First-principles data

At the r2SCAN level, the AlNi8Ge3 (012) surface (space group Pm, monoclinic) (spin-unpolarized) shows a surface energy γ of 1.82 J m⁻².
According to r2SCAN, the W2ScC3 (10-14) surface (space group P63/mmc, hexagonal) has a surface energy γ of 2.85 J m⁻².
According to r2SCAN, the Fe2CsAs2 (001) surface (space group I4/mmm, tetragonal) has a surface energy γ of 0.31 J m⁻².
According to r2SCAN, the Os4Re4Ge3Si10 (10-1) surface (space group C2/c, monoclinic) (remark: perhaps lowered by a distortion) has a surface energy γ of 2.22 J m⁻².
At the r2SCAN level, the Pd4Ba5S (010) surface (space group Immm, orthorhombic) shows a surface energy γ of 0.35 J m⁻².
According to r2SCAN, the Cs4Al2O6 (201) surface (space group P2/m, monoclinic) has a surface energy γ of 0.45 J m⁻².
At the r2SCAN+rVV10 level, the SnOHN (010) surface (space group Cmc21, orthorhombic) shows a surface energy γ of 0.47 J m⁻².
At the r2SCAN level, the TiPd2O6 (110) surface (space group P42/mnm, tetragonal) shows a surface energy γ of 1.20 J m⁻².
At the r2SCAN+rVV10 level, the (21-31) surface of BPH6 (space group R3) shows a surface energy γ of 0.21 J m⁻².
According to r2SCAN, the (116) surface of MnAg3 (space group I4/mmm) has a surface energy γ of 1.13 J m⁻².
At the r2SCAN level, the tungsten trioxide (12-30) surface (space group P6, hexagonal) (remark: may be polar) shows a surface energy γ of 0.96 J m⁻².
At the r2SCAN level, the Rh6Sc2B (111) surface (space group Fm-3m, cubic) shows a surface energy γ of 2.25 J m⁻².
At the r2SCAN level, the TmYO4 (001) surface (space group Cm, monoclinic) shows a surface energy γ of 1.13 J m⁻².
According to r2SCAN+rVV10, the (111) surface of sulvanite-type Cu3VTe4 (space group P-43m) (remark: may be polar) has a surface energy γ of 0.69 J m⁻².
At the r2SCAN level, the (021) surface of Sc6O5 (space group C2/m) shows a surface energy γ of 1.39 J m⁻².
At the r2SCAN+rVV10 level, the LiAsSe2 (21-34) surface (space group R-3m, rhombohedral) shows a surface energy γ of 0.34 J m⁻².
At the r2SCAN+rVV10 level, the BONH2 (110) surface (space group P212121, orthorhombic) shows a surface energy γ of 0.18 J m⁻².
According to r2SCAN, the ferroelectric lithium niobate (11-20) surface (space group R3c, rhombohedral) has a surface energy γ of 1.19 J m⁻².
At the r2SCAN level, the Mg5LaSb9Se9S11 (11-1) surface (space group Cm, monoclinic) shows a surface energy γ of 0.21 J m⁻².
According to r2SCAN, the (01-15) surface of PtAu4 (space group R-3m) has a surface energy γ of 1.00 J m⁻².
At the r2SCAN+rVV10 level, the (11-24) surface of W7MoSe16 (space group P-6m2) shows a surface energy γ of 1.09 J m⁻².
At the r2SCAN level, the (010) surface of Bi3NbO7 (space group C2221) shows a surface energy γ of 0.51 J m⁻².
At the r2SCAN level, the ScLuH2O2 (201) surface (space group P-4m2, tetragonal) shows a surface energy γ of 1.07 J m⁻².
At the r2SCAN level, the tantalum monoxide (100) surface (space group Pm-3m, cubic) shows a surface energy γ of 1.81 J m⁻².
According to r2SCAN, the AlFePr2N4 (10-2) surface (space group P21/m, monoclinic) has a surface energy γ of 1.44 J m⁻².
At the r2SCAN+rVV10 level, the W3Ta2Si10 (114) surface (space group I4/mmm, tetragonal) shows a surface energy γ of 2.84 J m⁻².
At the r2SCAN level, the thulium borate (10-13) surface (space group P-62c, hexagonal) (remark: may be polar) shows a surface energy γ of 1.37 J m⁻².
According to r2SCAN, the Ti2AgLaO6 (01-18) surface (space group R32, rhombohedral) has a surface energy γ of 1.06 J m⁻².
At the r2SCAN level, the SnGa2ZnN4 (102) surface (space group P-42m, tetragonal) shows a surface energy γ of 2.38 J m⁻².
According to r2SCAN+rVV10, the NbTaAs2 (110) surface (space group Imm2, orthorhombic) has a surface energy γ of 2.33 J m⁻².
At the r2SCAN level, the AlBa3O4F (210) surface (space group Pnma, orthorhombic) shows a surface energy γ of 0.70 J m⁻².
According to r2SCAN+rVV10, the (201) surface of K2PrSbS4 (space group Cm) (remark: perhaps lowered by a distortion) has a surface energy γ of 0.41 J m⁻².